Simulation summary

Q: What does DFT (LDA) give for SnCuO2 [P4mm]?
A: The density of states within about 0.2 eV of the Fermi energy is 0.485 states/eV per atom.

Task: estimate the DFT (LDA) result for the (10-10) surface of Pd<sub>2</sub>Si [P-62m] (22.2 Å thick film).
Answer: density of states within about 0.2 eV of the Fermi energy 0.210 states/eV per atom

Task: estimate the DFT-PBE result for the (11-20) surface of LaGa2 [P6/mmm] (10.7 Å film).
Answer: density of states within about 0.2 eV of the Fermi energy 0.877 states/eV per atom

Task: estimate the PBE+D3 result for LaO [Fm-3m].
Answer: density of states within about 0.2 eV of the Fermi energy 0.411 states/eV per atom and Fermi-surface average of v<sub>F</sub> 8.599 10⁵ m/s

Task: estimate the DFT (LDA) result for Ge<sub>2</sub>WCrTe<sub>6</sub> [R3].
Answer: density of states within about 0.2 eV of the Fermi energy 0.502 states/eV per atom, spin polarization ratio near the Fermi energy 30.84 % and largest local magnetic moment (spin contribution) 2.987 μ_B

Q: What does DFT-PBEsol give for the (001) surface of NiAl [P2<sub>1</sub>3] (11.6 Å thick film)?
A: The density of states within about 0.2 eV of the Fermi energy is 0.333 states/eV per atom.

Task: estimate the WC result for In2NP [P3m1].
Answer: density of states within about 0.2 eV of the Fermi energy 0.123 states/eV per atom

Q: What does LDA (VWN) give for orthorhombic Ag<sub>3</sub>Sn?
A: The density of states within about 0.2 eV of the Fermi energy is 0.275 states/eV per atom.

Q: What does DFT-PBE give for the (11-20) surface of CoRhAl4 [R-3m] (8.1 Å film)?
A: The density of states within about 0.2 eV of the Fermi energy is 0.466 states/eV per atom.

Task: estimate the DFT-r2SCAN result for Co3Ge2 [P-6m2].
Answer: density of states within about 0.2 eV of the Fermi energy 0.884 states/eV per atom, spin polarization ratio near the Fermi energy -55.92 % and largest local magnetic moment (spin contribution) 1.407 μ_B

Q: What does optB88-vdW give for TaNbC [P3m1]?
A: The density of states within about 0.2 eV of the Fermi energy is 0.296 states/eV per atom.

Q: What does DFT-PBEsol give for the (110) surface of MgLuYAl [F-43m] (7.6 Å thick film)?
A: The density of states within about 0.2 eV of the Fermi energy is 0.732 states/eV per atom.

Q: What does rev-vdW-DF2 give for a 2D sheet of TiOBr [Pmmn] (1 layer thick)?
A: The density of states within about 0.2 eV of the Fermi energy is 0.567 states/eV per atom.

Q: What does DFT-PBE give for the (11-20) surface of TiCu [P-6m2] (7.9 Å thick film)?
A: The density of states within about 0.2 eV of the Fermi energy is 1.183 states/eV per atom.

Task: estimate the DFT-PBE result for NbMo<sub>2</sub> [Fmmm].
Answer: density of states within about 0.2 eV of the Fermi energy 0.540 states/eV per atom and Fermi-surface average of v<sub>F</sub> 7.947 10⁵ m/s

Task: estimate the vdW-DF-C09 result for a 2D sheet of CoTe<sub>2</sub> [P-3m1] (2-layer).
Answer: density of states within about 0.2 eV of the Fermi energy 0.661 states/eV per atom